Formula & Symmetry & Case & Method & Remark & Result \\
\hline
Y3Ni2MnAl3 & P-62m & -2.25% biaxial strain in the (0001) plane, other dimensions held & r2SCAN meta-GGA & - & density of states within about 0.2 eV of the Fermi level 0.608 states/eV per atom; spin polarisation near the Fermi level 18.67 %; largest spin moment on one atom 3.076 μB \\
Fe6GaGe2 & P-62m & - & r2SCAN meta-GGA & doubtful: it relaxed to a cell whose proportions differ from the given one's by over 8% & density of states within about 0.2 eV of the Fermi level 0.476 states/eV per atom; spin polarisation near the Fermi level -54.26 %; largest spin moment on one atom 2.756 μB \\
PtNi3SiGe & P-6m2 & - & MGGAC & - & density of states within about 0.2 eV of the Fermi level 0.563 states/eV per atom \\
MnIn2SnO6 & R3 & -1.5% biaxial strain in the (10-10) plane & DFT (PBEsol) & - & density of states within about 0.2 eV of the Fermi level 0.204 states/eV per atom; spin polarisation near the Fermi level 92.35 %; largest spin moment on one atom 4.339 μB; energy relative to the unstrained cell 3.789 meV/atom; mean in-plane stress, positive in tension -3.148 GPa \\
Au4Ag2Cd3 & C2/m & -2.4% biaxial strain in the (010) plane & optB88-vdW & - & density of states within about 0.2 eV of the Fermi level 0.315 states/eV per atom; mean in-plane stress, positive in tension -2.410 GPa \\
rhombohedral PdZnO₂ & R3̄m & [11̄00], [0001] shear strain component = +5.4% & SCAN+rVV10 & - & density of states within about 0.2 eV of the Fermi level 0.660 states/eV per atom; mean Fermi velocity 3.802 10⁵ m/s \\
Mo2Cr3C2 & C2/m & +2.4% uniaxial strain along [100] & r2SCAN meta-GGA & doubtful: the average over energy may be far from the value at the Fermi level itself, and can even change the other way & density of states within about 0.2 eV of the Fermi level 0.631 states/eV per atom \\
1T-SiTe₂ & - & - & DFT-LDA & - & density of states within about 0.2 eV of the Fermi level 0.493 states/eV per atom; mean Fermi velocity 5.486 10⁵ m/s \\